First-principles data

According to r2SCAN ΔSCF on r2SCAN+rVV10 geometries, a surface Cu atom (bonded to 9 Cu, and to Cl and Sn of the adsorbate; level with the adsorbate-free surface's top heavy atom) beside reacted SnCl4 (split into Cl2Sn (on Cu) and 2 × Cl (on Cu)) on bare Cu(111) slab (adsorbate coverage of 1.14 per nm²) (remark: its lab check passed, but had no case like this; other products may be lower) has a core-level Cu 2p3/2 binding energy (from the Fermi level, calibrated to one measured line) of 932.92 eV, a core-level Cu 2p3/2 binding-energy shift (relative to the substrate's own line) of 0.11 eV, an initial-state part of the Cu 2p3/2 shift (relative to the substrate's own line) of 0.05 eV and a final-state (screening) part of the Cu 2p3/2 shift (relative to the substrate's own line) of 0.06 eV.